First-principles data

crystal & space group & system & method & remark & conduction-band effective mass [m_e] \\
\hline
Mg2TeSe & R-3m & - & DFT-PBEsol & - & 0.24 \\
Cd$_4$TeSe$_2$S & No. 111 & - & DFT-PBE & - & 0.05 \\
Cs$_2$NaLiSiO$_4$ & No. 1 & - & DFT-PBEsol & - & 0.42 \\
1T-SnSe$_2$ & - & 2D sheet, 2-layer stack & PBE+D3(BJ) & - & 0.31 \\
MoSeTe & No. 186 & - & PBE+D3(BJ) & - & 0.49 \\
PbF4 & I4/mmm & - & DFT (LDA) & - & 0.56 \\
LiAgS & No. 139 & - & DFT (r2SCAN) & - & 0.37 \\
In2AlGaZn2O8 & R3m & - & DFT (r2SCAN) & - & 0.26 \\
ZnGeAsP & No. 24 & - & PBEsol+D3(BJ) & - & 0.04 \\
InAlO$_3$ & No. 8 & - & vdW-DF-C09 & - & 0.24 \\
Mg$_2$CdZn$_3$O$_6$ & No. 157 & - & WC & - & 0.20 \\
Al2InF9 & P-3m1 & - & DFT-PBEsol & - & 0.61 \\
Bi3SbTe6 & Pm & sheet, 2 layers & GLLB-SC & - & 0.11 \\
Sc3Al2N5 & C2/m & - & DFT-PBE & doubtful & 0.32 \\
SiGeCO6 & P2 & - & revPBE+D3(BJ) & - & 0.69 \\
Ag$_2$Mg$_4$Ga$_2$Se$_7$S & No. 6 & - & DFT-PBEsol & - & 0.15 \\
CdZn$_5$TeS$_2$Se$_3$ & No. 8 & - & DFT (LDA) & - & 0.11 \\
hexagonal Li$_3$Sb & No. 194 & - & DFT (LDA) & - & 0.27 \\
MgZnSe2 & R-3m & - & r²SCAN+rVV10 & - & 0.24 \\
In2Al2P3As & Cm & - & DFT-PBEsol & - & 0.09 \\
4H-CdI$_2$ & - & - & DFT (LDA) & - & 0.38 \\
YGaO$_3$ & No. 161 & - & DFT-PBEsol & - & 0.45 \\
Pb5S4Te & R-3m & - & DFT-PBE & doubtful & 0.15 \\
Sc$_8$AlInN$_{10}$ & No. 2 & - & DFT (r2SCAN) & - & 0.36 \\